First-principles data

We ran r2SCAN with HSE06 band edges on a substitutional In impurity at the B site in zinc-blende boron phosphide in F-43m, cubic and found that its only stable charge is 0.00 e.
We ran r2SCAN+rVV10 on the 180° polarization domain wall on (21-30) in wurtzite-structure Al0.667Ga0.333N (an IDB* with a kink every 2½ cells, whose step moves those kinks, one random arrangement of 216 sites) and found that its lattice constant a (of a single domain) is 3.126 Å and its lattice constant c (of a single domain) is 5.049 Å.
When Si2Cl6 on W(110) precovered with 0.5 ML O in threefold hollow sites, (2×1) cell (coverage 0.88 per nm², intact) is calculated with r2SCAN+rVV10 (remark: at best metastable, as a reacted form is lower in r2SCAN+rVV10), the net Bader charge on the adsorbate is -0.02 e and the work function change on adsorption is -0.28 eV.
We ran LAK on r2SCAN geometries on an O atom (bonded to 3 In; to 3 In and 1 Zn without the defect; 1.48 Å from the defect) at interstitial H (charge +1; as a hydroxyl; nearest metals Zn at 2.3 Å, In at 2.6 Å, Ga at 2.7 Å, In at 2.7 Å and In at 2.9 Å) in amorphous In-Ga-Zn oxide (In:Ga:Zn = 4:1:1) (remark: such values missed their lab check; a learned potential made the glass; includes a lasting rearrangement of the glass; the sign means little, as η is near 1) and found that its quadrupole coupling C_Q of ¹⁷O is 3.57 MHz.